crystal  symmetry  system  functional  remark  highest optical phonon frequency at Γ [cm-1]
RbLi2VO4  I-42m  -  DFT (PBEsol)  without LO-TO splitting  816
ordered Sc0.5Ga0.25Al0.25N  P4mm  -  hybrid DFT (HSE06)  without LO-TO splitting  791
PbSn4Te5  R-3m  -  DFT (r2SCAN)  without LO-TO splitting  132
Ba2CN2Br2  C2/m  under biaxial strain of -1.5% in the (001) plane  r²SCAN+D4  without LO-TO splitting  2009
Si7C  Pmm2  -  DFT (PBEsol)  without LO-TO splitting  697
Li5CuO4  C2/m  under biaxial strain of -1% in the (100) plane  DFT (PBEsol)  without LO-TO splitting  645
Ta2HfW5  Pmm2  -  PET-OMAD-S (machine-learned potential)  without LO-TO splitting  243
Ti6Ga2C  P-62m  -  hybrid DFT (HSE06)  without LO-TO splitting  598
ordered TiSSe0.5Te0.5  P3m1  -  r²SCAN+rVV10  without LO-TO splitting  370
ordered Cs0.5Na0.5MgAs0.75P0.25  I4mm  -  DFT (r2SCAN)  without LO-TO splitting  360
Pt5GeSi3  Amm2  -  DFT (PBEsol)  without LO-TO splitting  412
WPt3Cu2  P4/mmm  -  EAM (force field)  doubtful: it relaxed to a cell whose proportions differ from the given one's by over 8%; without LO-TO splitting  221